Computed values

Ag3ScF12 in R-3, rhombohedral; r2SCAN+rVV10; volume: 13.6 Å3/atom